DFT results

wurtzite LiBr in P63mc, Na substituting for Li, substituted fraction x = 1/18 | DFT (LDA) (remark: doubtful: it includes the strain energy of another functional's geometry) | substitution energy E_sub 0.2 eV
orthorhombic tungsten oxide (WO3) in Cmcm, neutral W vacancy, supercell size: 32 atoms | DFT-r2SCAN | avg. 1NN radial relaxation around the defect (+ outward, − inward) -0.169 angstrom | maximum atomic displacement in the host lattice 0.762 angstrom
monoclinic Al3NPSb(010) in Cm, thickness t = 7.3 Å | DFT-r2SCAN | IP 5.2 eV
galena (PbS) in Fm-3m, (001) facet, thickness t = 12.0 Å | DFT-r2SCAN | surface energy per unit area 0.2 J m⁻²
hcp Hf(10-10), thickness t = 11.1 Å | DFT-PBE | average distance from each atom to its closest neighbor 3.095 angstrom | geometric slab thickness excluding atomic radii 9.031 angstrom | min. internuclear distance 3.087 angstrom
trigonal InGaNAs(11-20) in P3m1, thickness t = 3.7 Å | DFT-PBEsol | IP 5.4 eV
K5Ca2P3 in I4/mmm | DFT-PBE | computed electronic band gap 0.5 eV
monoclinic ordered Al0.75Ga0.25Te0.375Se0.625 in Pm | MACE-MPA-0+D3(BJ) (machine-learned potential) | E_f -0.5 eV/atom